Simulation summary

Formula	System	Functional	Remark	E_vac − E_CBM [eV]
GeSb2STe3	two-dimensional (2D) nanosheet, uniaxial strain εyy = +3%, y in-plane and ⊥ shortest lattice vector	DFT-PBEsol	doubtful	4.73
SnGeO4	sheet, +0.8% uniaxial strain along a shortest lattice vector	DFT-PBE	-	5.71
ZrPtS2Se2	sheet, +0.8% biaxial strain in its plane	DFT (r2SCAN)	doubtful	5.34
InSe	two-dimensional (2D) nanosheet	HSE06@PBE	-	4.02
MoS2	sheet, -0.8% uniaxial strain in its plane, at right angles to a shortest lattice vector	HSE06@PBE	-	3.64
SnPtS4	sheet	DFT-PBEsol	-	4.97
WSeTe	sheet, +2.4% biaxial strain in its plane	DFT (r2SCAN)	doubtful	4.42
HfSSe	two-dimensional (2D) nanosheet	DFT-PBE	-	5.12
InSbSeTe2	two-dimensional (2D) nanosheet	DFT-PBE	doubtful	4.80
ordered Hf0.8Zr0.2S2	two-dimensional (2D) nanosheet	WC	-	5.21
ordered TiSSe0.5Te0.5	two-dimensional (2D) nanosheet, lattice fixed to that of Zr2S2SeTe	DFT-PBEsol	-	5.16
YCl3	two-dimensional (2D) nanosheet	LDA+U	-	3.60